First-principles data

## HfPt2Se6 (space group C2/m)
HSE06+D3(BJ) results
remark: doubtful: it includes the strain energy of another functional's geometry
E_form: -0.76 eV per atom

## Au2InSn (space group R3m)
PET-OMat-S (machine-learned potential) results
remark: doubtful: it relaxed to a cell whose proportions differ from the given one's by over 8%
atomic volume: 23.9 Å^3/atom

## H4FeO2Br2 (space group C2/m), AFM ↑↓↑↓
HSE06 results
remark: doubtful: the run may have ended in a false, metastable or unconverged electronic or spin state
calculated E_g: 3.29 eV

## Sc2InS (space group R-3m), -3% uniaxial strain parallel to [1-100]
HSE06 results
atomic volume: 20.5 Å^3/atom